DFT results

Task: estimate the r2SCAN with HSE06 band edges result for interstitial H in BaSiO3 in R-3m (in the growth that favours it most).
Answer: formation energy E_f of the defect with charge +1 for a Fermi level at the top of the valence band -1.14 eV, formation energy E_f of the defect with charge 0 for a Fermi level at the top of the valence band 2.91 eV and formation energy E_f of the defect with charge -1 for a Fermi level at the top of the valence band 5.20 eV

Q: What does r2SCAN with HSE06 band edges give for Ge on Ga's site in GaF3 in R-3c (in the growth that favours it most)?
A: The formation energy E_f of the defect with charge +1 for a Fermi level at the top of the valence band is -5.21 eV, the formation energy E_f of the defect with charge 0 for a Fermi level at the top of the valence band is 1.38 eV and the formation energy E_f of the defect with charge -1 for a Fermi level at the top of the valence band is 7.65 eV.